ordered AuCl0.5Br0.5 (Amm2) was studied in PBE (remark: doubtful: it relaxed to a cell whose proportions differ from the given one's by over 8%), where its density of states within about 0.2 eV of the Fermi level equals 0.197 states/eV per atom and its mean Fermi velocity equals 3.134 10⁵ m/s. SnGeC3 (R3m) was studied in PBEsol, where its density of states within about 0.2 eV of the Fermi level equals 0.047 states/eV per atom. Within LDA, B2 TiAl is found to have a density of states within about 0.2 eV of the Fermi level of 1.144 states/eV per atom, a mean Fermi velocity of 2.780 10⁵ m/s and an energy relative to the CuPt type structure of -84.21 meV/atom. rocksalt TiN (Fm-3m) (under biaxial strain of +3% in the (110) plane, other dimensions fixed) was studied in PBEsol, where its density of states within about 0.2 eV of the Fermi level equals 0.424 states/eV per atom and its mean Fermi velocity equals 6.977 10⁵ m/s. Within PBEsol, Ag2CuSn (P21/m) (-0.5% uniaxial strain along [001]) is found to have a density of states within about 0.2 eV of the Fermi level of 0.249 states/eV per atom, an energy relative to the unstrained cell of 0.061 meV/atom and a uniaxial stress, positive in tension of -0.143 GPa. FeCoNi (P3m1) was studied in PBEsol, where its density of states within about 0.2 eV of the Fermi level equals 1.259 states/eV per atom, its mean Fermi velocity equals 2.417 10⁵ m/s, its spin polarisation near the Fermi level equals -61.73 %, its largest spin moment on one atom equals 2.350 μB, its Drude plasma energy (mean over directions) equals 5.668 eV and its Drude plasma energy (in the basal plane) equals 5.898 eV. Within PBEsol, Mo3Mn3IrAu (Pm) is found to have a density of states within about 0.2 eV of the Fermi level of 1.060 states/eV per atom. MnCo3PbGe3 (R3) was studied in optB88-vdW, where its density of states within about 0.2 eV of the Fermi level equals 0.695 states/eV per atom, its spin polarisation near the Fermi level equals -54.54 % and its largest spin moment on one atom equals 2.093 μB. Within PBE, Ta3NbCN3 (Cm) (at 12 GPa) is found to have a density of states within about 0.2 eV of the Fermi level of 0.311 states/eV per atom. Within BLYP, Nb2CrSe4 (C2/m) (+2% strain along [100], no Poisson relaxation) (remark: doubtful) is found to have a density of states within about 0.2 eV of the Fermi level of 1.068 states/eV per atom, an energy relative to the unstrained cell of 2.906 meV/atom and a uniaxial stress, positive in tension of 2.197 GPa. Within SCAN, VNbO4 (Cmmm) is found to have a density of states within about 0.2 eV of the Fermi level of 0.381 states/eV per atom and a largest spin moment on one atom of 1.645 μB. Within LDA, RuNiSi4 (R-3m) (at 2 GPa) is found to have a density of states within about 0.2 eV of the Fermi level of 0.342 states/eV per atom. Within r2SCAN, SiSeBr2 (C2/m) is found to have a density of states within about 0.2 eV of the Fermi level of 0.257 states/eV per atom. TiVGe2Si2 (C2) (+2.4% shear strain between [010] and [100]) was studied in PBEsol, where its density of states within about 0.2 eV of the Fermi level equals 0.356 states/eV per atom, its energy relative to the unstrained cell equals 2.845 meV/atom and its shear stress equals 2.726 GPa. Within optB88-vdW, a sheet of ZrSnSe4 (uniaxially strained in-plane by +2%, normal to a shortest lattice vector) is found to have a density of states within about 0.2 eV of the Fermi level of 0.224 states/eV per atom, an energy relative to the unstrained cell of 2.045 meV/atom and a uniaxial stress, positive in tension of 0.891 N/m. TaW3 (Ama2) (+0.75% uniaxial strain parallel to [001]) was studied in PBE, where its density of states within about 0.2 eV of the Fermi level equals 0.649 states/eV per atom, its energy relative to the unstrained cell equals 0.585 meV/atom and its uniaxial stress, positive in tension equals 1.644 GPa.